Relaxed structures from a DFT study of the aqueous cleavage of the Si-N bond of SiF3-NHSi(CH3)3 (a cluster model of SiCN) by H3PO4; 3 further explicit waters

They can include metastable forms and fragments. Learned potentials proposed many of the starting structures.

The reactants' complex (3 C, 3 F, 19 H, 1 N, 7 O, 1 P and 2 Si atoms, singlet), relaxed in B3LYP-D4 in a continuum of water:
36
pbc="F F F"
C 3.009 0.169 0.502
Si 2.026 -1.39 0.239
C 2.131 -2.552 1.692
C 2.506 -2.225 -1.357
N 0.315 -0.874 0.138
Si -1.043 -1.846 0.214
F -0.769 -3.354 -0.238
F -1.639 -2.004 1.683
F -2.23 -1.326 -0.708
O -1.466 2.861 2.95
P -1.065 1.995 1.822
O -0.006 0.92 2.29
O -2.194 1.097 1.188
O -0.447 2.847 0.654
O -2.325 1.481 -2.795
O 0.024 1.503 -1.505
O -3.84 2.181 -0.552
H 2.747 0.654 1.455
H 4.088 -0.058 0.516
H 2.824 0.888 -0.312
H 1.803 -2.052 2.618
H 3.17 -2.889 1.835
H 1.508 -3.449 1.544
H 2.374 -1.538 -2.209
H 1.89 -3.12 -1.538
H 3.564 -2.535 -1.33
H 0.202 -0.077 -0.517
H 0.735 1.822 -2.082
H -0.808 1.486 -2.054
H 0.183 0.229 1.594
H -2.938 1.705 -2.059
H -2.584 0.591 -3.077
H -0.234 2.345 -0.206
H -2.833 1.547 0.553
H -4.742 1.827 -0.491
H -3.937 3.144 -0.46

The products' complex (3 C, 3 F, 19 H, 1 N, 7 O, 1 P and 2 Si atoms, singlet), relaxed in B3LYP-D4 in a continuum of water:
36
pbc="F F F"
C 2.697 0.857 -2.16
Si 1.991 1.339 -0.514
C 3.267 1.595 0.807
C 0.734 2.7 -0.611
N 1.021 -0.133 0.032
Si -1.466 -3.071 0.83
F -1.378 -2.375 2.381
F -1.621 -3.758 -0.73
F -2.446 -4.233 1.424
O -3.298 0.269 -0.861
P -2.394 -0.971 -1.107
O -1.084 -0.704 -1.757
O -3.365 -1.873 -1.979
O -2.22 -1.653 0.294
O -2.466 1.803 0.984
O 0.18 -3.238 0.818
O -0.655 0.272 2.336
H 3.294 1.687 -2.572
H 1.896 0.621 -2.878
H 3.354 -0.023 -2.067
H 2.792 1.773 1.785
H 3.891 2.471 0.566
H 3.929 0.718 0.894
H 1.203 3.619 -0.999
H -0.094 2.426 -1.284
H 0.318 2.922 0.384
H 1.596 -0.973 0.166
H 0.52 0.034 0.93
H -1.961 2.546 0.618
H 0.536 -3.624 0.005
H -0.319 0.583 3.19
H 0.281 -0.381 -0.665
H -3.012 -2.771 -2.123
H -2.958 0.922 -0.13
H -1.81 1.277 1.511
H -0.954 -0.651 2.484

An intermediate (3 C, 3 F, 19 H, 1 N, 7 O, 1 P and 2 Si atoms, singlet), relaxed in B3LYP-D4 in a continuum of water:
36
pbc="F F F"
C -1.862 0.683 1.402
Si -0.809 1.761 0.316
C -1.717 3.329 -0.123
C 0.883 2.146 0.972
N -0.613 0.925 -1.314
Si 0.289 -0.726 -1.66
F 1.749 0.111 -1.812
F -0.095 -0.527 -3.281
F 1.038 -2.212 -2.025
O 1.91 -3.062 0.285
P 1.162 -1.916 1.095
O 0.517 -0.979 0.052
O 2.284 -1.116 1.844
O 0.194 -2.472 2.077
O -1.353 -1.583 -1.479
O 3.749 0.132 0.089
O -2.069 -2.869 0.602
H -2.223 1.281 2.255
H -1.313 -0.183 1.791
H -2.744 0.32 0.85
H -1.896 3.928 0.785
H -1.135 3.946 -0.828
H -2.695 3.11 -0.583
H 1.414 1.247 1.307
H 1.492 2.648 0.203
H 0.788 2.834 1.828
H -0.167 1.607 -1.941
H 1.743 -2.994 -0.685
H -1.556 0.822 -1.707
H 2.92 -0.632 1.215
H -2.829 -2.422 1.007
H -1.325 -2.764 1.249
H 3.114 0.164 -0.657
H -1.633 -2.107 -0.632
H -1.706 -2.028 -2.266
H 4.492 -0.404 -0.23

An intermediate (3 C, 3 F, 19 H, 1 N, 7 O, 1 P and 2 Si atoms, singlet), relaxed in B3LYP-D4 in a continuum of water:
36
pbc="F F F"
C 1.124 -2.072 2.989
Si 0.876 -1.06 1.44
C 1.782 0.557 1.586
C 1.293 -2.072 -0.061
N -0.928 -0.726 1.443
Si -1.937 0.168 0.063
F -1.975 -1.27 -0.807
F -3.342 -0.225 0.916
F -1.787 1.62 0.98
O 0.898 2.61 -1.581
P 0.107 1.336 -1.977
O -0.361 0.58 -0.744
O 1.125 0.537 -2.826
O -1.14 1.683 -2.838
O -2.847 0.998 -1.201
O 0.013 3.606 0.59
O 0.336 -1.751 -3.649
H 0.826 -1.507 3.888
H 0.535 -3.003 2.957
H 2.186 -2.346 3.098
H 2.816 0.36 1.917
H 1.82 1.108 0.638
H 1.306 1.199 2.345
H 1.253 -1.48 -0.984
H 2.312 -2.478 0.05
H 0.601 -2.925 -0.159
H -1.139 -0.224 2.314
H 0.574 3.062 -0.705
H -1.396 -1.632 1.568
H 0.798 -0.373 -3.176
H 0.069 -2.27 -2.872
H -0.462 -1.689 -4.198
H -0.648 2.919 0.833
H -2.001 1.457 -2.249
H -3.377 1.738 -0.872
H 0.69 3.566 1.284

An intermediate (3 C, 3 F, 19 H, 1 N, 7 O, 1 P and 2 Si atoms, singlet), relaxed in B3LYP-D4 in a continuum of water:
36
pbc="F F F"
C -3.814 0.765 -0.905
Si -1.962 0.551 -0.713
C -1.232 0.142 -2.388
C -1.224 2.138 -0.052
N -1.786 -0.768 0.433
Si -0.464 -1.538 1.167
F 0.283 -0.979 2.526
F -1.426 -2.545 2.122
F 0.289 -2.868 0.539
O 3.126 -0.946 0.706
P 2.096 -0.363 -0.316
O 2.343 -1.09 -1.651
O 0.675 -0.503 0.191
O 2.415 1.128 -0.596
O 2.736 0.219 3.013
O 0.755 -2.961 -2.246
O 2.351 2.539 1.524
H -4.039 1.587 -1.604
H -4.282 -0.152 -1.301
H -4.293 1 0.06
H -0.133 0.112 -2.373
H -1.596 -0.837 -2.743
H -1.538 0.903 -3.125
H -1.668 2.395 0.924
H -1.424 2.972 -0.745
H -0.135 2.058 0.077
H -2.681 -1.125 0.765
H 3.083 -0.537 1.632
H 1.686 -1.854 -1.92
H 2.377 1.748 0.233
H 3.289 0.07 3.797
H 1.863 -0.171 3.209
H 0.396 -3.188 -1.367
H -0.001 -2.613 -2.746
H 2.481 1.834 2.201
H 1.452 2.876 1.674

An intermediate (3 C, 3 F, 19 H, 1 N, 7 O, 1 P and 2 Si atoms, singlet), relaxed in B3LYP-D4 in a continuum of water:
36
pbc="F F F"
C 1.082 0.229 -3.678
Si 0.719 -0.836 -2.197
C 2.271 -1.361 -1.322
C -0.399 -2.258 -2.622
N -0.18 0.279 -1.035
Si -1.381 -0.388 0.289
F -0.277 -1.527 0.654
F -2.445 -1.089 1.395
F -2.502 -0.54 -0.878
O -2.161 2.136 3.22
P -0.877 1.773 2.417
O -0.144 0.674 3.261
O -1.343 1.068 1.087
O -0.059 2.973 2.11
O 1.829 1.938 0.353
O 2.056 -0.094 2.156
O -3.854 0.206 3.38
H 0.152 0.591 -4.145
H 1.691 1.103 -3.396
H 1.642 -0.348 -4.432
H 2.871 -0.486 -1.026
H 2.882 -1.979 -2
H 2.05 -1.954 -0.422
H -0.647 -2.871 -1.742
H 0.116 -2.908 -3.35
H -1.336 -1.909 -3.084
H -0.706 0.964 -1.591
H 0.748 0.348 2.87
H 1.859 -0.915 1.677
H 0.542 0.855 -0.561
H 2.133 0.597 1.452
H 2.519 2.503 -0.025
H 1.266 2.515 0.918
H -3.465 -0.395 2.712
H -3.805 -0.278 4.22
H -2.847 1.384 3.338

An intermediate (3 C, 3 F, 19 H, 1 N, 7 O, 1 P and 2 Si atoms, singlet), relaxed in B3LYP-D4 in a continuum of water:
36
pbc="F F F"
C -2.985 -1.388 -0.947
Si -1.185 -1.78 -1.171
C -0.424 -0.878 -2.599
C -0.829 -3.6 -1.148
N -0.388 -1.096 0.369
Si 1.42 -1.23 0.619
F 2.255 -2.119 -0.461
F 1.169 -2.599 1.569
F 1.63 0.132 -0.364
O 1.863 4.02 3.567
P 1.519 3.163 2.414
O 2.658 2.131 2.066
O 0.203 2.336 2.666
O 1.308 4.04 1.119
O 0.787 2.622 -1.045
O 2.15 -0.411 1.869
O -1.177 1.652 0.559
H -3.148 -0.3 -0.884
H -3.559 -1.772 -1.806
H -3.385 -1.855 -0.032
H -0.533 0.211 -2.482
H -0.942 -1.176 -3.526
H 0.644 -1.115 -2.714
H -1.197 -4.061 -0.218
H 0.249 -3.805 -1.238
H -1.341 -4.083 -1.996
H -0.855 -1.551 1.165
H 2.415 1.156 1.981
H 2.214 -0.882 2.714
H -0.675 -0.094 0.423
H 1.221 1.747 -0.987
H 0.934 2.952 -1.945
H 1.156 3.533 0.263
H -0.345 2.073 1.856
H -2.109 1.918 0.524
H -0.72 2.11 -0.182

An intermediate (3 C, 3 F, 19 H, 1 N, 7 O, 1 P and 2 Si atoms, singlet), relaxed in B3LYP-D4 in a continuum of water:
36
pbc="F F F"
C 0.411 -1.87 -0.934
Si -1.331 -1.204 -0.949
C -2.482 -2.404 -0.101
C -1.89 -0.876 -2.699
N -1.449 0.289 0.038
Si -1.421 1.916 -0.528
F -1.925 2.402 -1.991
F -2.846 2.374 0.205
F -0.584 3.063 0.288
O 2.941 -0.576 2.054
P 1.948 0.559 1.651
O 2.277 1.641 2.732
O 0.487 0.058 1.953
O 2.097 1.018 0.236
O 0.599 3.607 2.795
O 0.214 1.495 -1.403
O 3.602 -2.363 0.31
H 0.444 -2.807 -1.514
H 0.732 -2.093 0.095
H 1.127 -1.164 -1.379
H -2.18 -2.568 0.947
H -2.467 -3.379 -0.615
H -3.519 -2.032 -0.105
H -1.904 -1.823 -3.263
H -1.216 -0.181 -3.222
H -2.908 -0.453 -2.72
H -0.2 0.142 1.209
H 3.175 -1.264 1.34
H 1.618 2.418 2.78
H -2.229 0.181 0.693
H 0.066 3.504 1.985
H -0.033 3.521 3.527
H 1.007 1.303 -0.779
H 0.515 2.109 -2.093
H 2.916 -2.435 -0.376
H 4.409 -2.111 -0.169
